We ran HSE06 on r²SCAN geometries on an O atom (bonded to 2 In and 1 Ga; 3.83 Å from the defect) at an O vacancy (charge 0; the missing O was bonded to 2 In and 2 Zn; nearest metals In at 1.4 Å, Zn at 2.0 Å, Zn at 2.0 Å, Zn at 3.3 Å and Ga at 3.3 Å) in a-InGaZnO4 (cooling rate 270 K/ps) (remark: such values missed their lab check; a learned potential made the glass; the structure isn't a minimum in HSE06; includes a lasting rearrangement of the glass) and found that its ¹⁷O quadrupolar coupling constant C_Q is 5.56 MHz.